DFT results

Calculations on alpha-PbSnF4 with r2SCAN+rVV10 yield a computed E_g (direct) of 3.793 eV. Experiment gives PbSnF4 (fluorite, Fm-3m) a band gap of 3.5 eV (quenched to room temperature). With EAM (force field), we obtain for PtCuAl4 (P4/mmm) (remark: without LO-TO splitting) a maximum zone-center phonon frequency (no LO-TO splitting) of 331 cm-1.